When the (100) surface of V5Pd [C2/m] (8.9 Å film) is calculated with r2SCAN+D3(BJ) (remark: doubtful: it includes the strain energy of another functional's geometry), the E_surf is 3.69 J/m2.
We ran PBEsol on the (11-20) surface of TiAuAl [P-6m2] (4.3 Å film) and found that its E_surf is 1.71 J/m2.
We ran HSE06 on the (110) surface of PdNi4Cu4 [I4/mmm] (10.7 Å film) (remark: doubtful: it includes the strain energy of another functional's geometry) and found that its E_surf is 0.87 J/m2.
When the (001) monoclinic CrMo8W2 surface [C2/m, no. 12] (thickness t = 13.4 Å) is calculated with MACE-MPA-0 (machine-learned potential), the E_surf is 3.54 J/m2.
When the (100) tetragonal Pd8Mg surface [I4/mmm, no. 139] (thickness t = 4.1 Å) is calculated with r2SCAN+SOC (remark: doubtful: it includes the strain energy of another functional's geometry), the E_surf is 1.83 J/m2.
When the (001) monoclinic BiSn2Au6 surface [C2/c, no. 15] (thickness t = 14.0 Å) is calculated with r2SCAN+D3(BJ) (remark: doubtful: it includes the strain energy of another functional's geometry), the E_surf is 0.66 J/m2.
We ran Stillinger-Weber (force field) on the (110) surface plane of tetragonal cadmium sulfide (CdS) [P4_2/mnm, no. 136] (thickness t = 12.5 Å) and found that its E_surf is 0.90 J/m2.
When the (11-20) rhombohedral RhLa2 surface [R-3m, no. 166] (thickness t = 6.4 Å) is calculated with HSE06 (remark: doubtful: it includes the strain energy of another functional's geometry), the E_surf is 0.89 J/m2.
When the (101) tetragonal RhTa2Zr2 surface [I4/mmm, no. 139] (thickness t = 13.0 Å) is calculated with HSE06 (remark: doubtful: it includes the strain energy of another functional's geometry), the E_surf is 2.29 J/m2.
When the (110) orthorhombic ZnSr2PAs surface [Cmc2_1, no. 36] (thickness t = 16.3 Å) is calculated with optB88-vdW (remark: doubtful: it includes the strain energy of another functional's geometry), the E_surf is 1.01 J/m2.
When the (101) tetragonal AlAg4 surface [I4/m, no. 87] (thickness t = 10.2 Å) is calculated with PBEsol, the E_surf is 1.28 J/m2.
When the (010) monoclinic SnGa3Pd surface [P2_1/m, no. 11] (thickness t = 3.9 Å) is calculated with LDA (remark: doubtful: it includes the strain energy of another functional's geometry), the E_surf is 0.86 J/m2.